First-principles data

r2SCAN+SOC run on hexagonal Al1 Po1 (space group P63/mmc, No. 194) finished: r2SCAN-calculated gap including spin-orbit effects = 0.55 eV
r2SCAN+SOC run on orthorhombic Cl1 H6 N2 Rb1 (space group Ibam, No. 72) finished: r2SCAN-calculated gap including spin-orbit effects = 5.16 eV
r2SCAN+SOC run on orthorhombic As1 Sb1 Te3 (space group Pnma, No. 62) finished: r2SCAN-calculated gap including spin-orbit effects = 0.40 eV
r2SCAN+SOC run on rhombohedral Bi2 Cd1 O6 Zr1 (space group R3, No. 146) finished: r2SCAN-calculated gap including spin-orbit effects = 2.95 eV
r2SCAN+SOC run on orthorhombic As1 Ga1 O4 (space group C2221, No. 20) finished: r2SCAN-calculated gap including spin-orbit effects = 4.16 eV
r2SCAN+SOC run on monoclinic Li2 S3 Sn2 (space group C2/m, No. 12) finished: r2SCAN-calculated gap including spin-orbit effects = 0.55 eV
r2SCAN+SOC run on Hg3OCl2 (space group P-1) finished: r2SCAN-calculated gap including spin-orbit effects = 2.32 eV
r2SCAN+SOC run on tetragonal Br4 Rb1 Sn1 Tl1 (space group I4mm, No. 107) finished: r2SCAN-calculated gap including spin-orbit effects = 1.05 eV
r2SCAN+SOC run on tetragonal Fr4 Se4 Zr1 (space group I-42m, No. 121) finished: r2SCAN-calculated gap including spin-orbit effects = 2.80 eV
r2SCAN+SOC run on monoclinic Cu1 Rb1 S3 Ti1 (space group P21/m, No. 11) finished: r2SCAN-calculated gap including spin-orbit effects = 0.31 eV
r2SCAN+SOC run on monoclinic Br2 I4 Rb2 Te1 (space group C2/m, No. 12) finished: r2SCAN-calculated gap including spin-orbit effects = 1.58 eV
r2SCAN+SOC run on cubic ordered Mg0.25Hg0.75Te (space group P-43m, No. 215) finished: r2SCAN-calculated gap including spin-orbit effects = 0.16 eV
r2SCAN+SOC run on rhombohedral Bi1 K4 La3 O8 (space group R-3m, No. 166) finished: r2SCAN-calculated gap including spin-orbit effects = 3.18 eV
r2SCAN+SOC run on orthorhombic Au1 Sc1 Sr1 Te3 (space group Pnma, No. 62) finished: r2SCAN-calculated gap including spin-orbit effects = 0.49 eV
r2SCAN+SOC run on monoclinic K2 Se5 Ti2 (space group C2/c, No. 15) finished: r2SCAN-calculated gap including spin-orbit effects = 1.12 eV
r2SCAN+SOC run on Ca8N4S (space group F-43m) finished: r2SCAN-calculated gap including spin-orbit effects = 1.01 eV
r2SCAN+SOC run on monoclinic Li2 O6 Te1 W1 (space group P21/c, No. 14) finished: r2SCAN-calculated gap including spin-orbit effects = 3.90 eV
r2SCAN+SOC run on monoclinic Ge2 Mg1 O6 Sr1 (space group C2/c, No. 15) finished: r2SCAN-calculated gap including spin-orbit effects = 3.86 eV
r2SCAN+SOC run on BCl3 (space group P63/m) finished: r2SCAN-calculated gap including spin-orbit effects = 4.96 eV
r2SCAN+SOC run on KLiPbCl4 (space group P21/m) finished: r2SCAN-calculated gap including spin-orbit effects = 3.73 eV
r2SCAN+SOC run on rhombohedral Ac1 Br6 Cs1 In2 (space group R3, No. 146) finished: r2SCAN-calculated gap including spin-orbit effects = 3.39 eV
r2SCAN+SOC run on orthorhombic C12H18F4O6 (space group P21212, No. 18) finished: r2SCAN-calculated gap including spin-orbit effects = 5.68 eV
r2SCAN+SOC run on rhombohedral Ge1 Mg1 O12 S3 (space group R3c, No. 161) finished: r2SCAN-calculated gap including spin-orbit effects = 3.62 eV
r2SCAN+SOC run on hexagonal BaBr2 (space group P-62m, No. 189) finished: r2SCAN-calculated gap including spin-orbit effects = 4.14 eV